CuAl2-type Cr2B | PBEsol+DMFT | largest lasting moment of a d shell in the paramagnet: 0.204 μB | largest instantaneous moment of a d shell: 1.911 μB | mass enhancement of the quasiparticles: 1.249
Au5Zn (P-62m), -1% uniaxial strain along [0001] | GGA-PBEsol | density of states within about 0.2 eV of the Fermi level: 0.278 states/eV per atom | energy relative to the unstrained cell: 0.649 meV/atom | uniaxial stress, positive in tension: -0.801 GPa
Ir2Co2RhAl5 (C2/m) | GGA-PBEsol | volume: 13 Å³ per atom
RbCrSnSe4 (P1), P1 order with 67% unlike pairs | LDA+U (remark: doubtful: it includes the strain energy of another functional's geometry) | energy relative to the Pm order: 1.459 meV/atom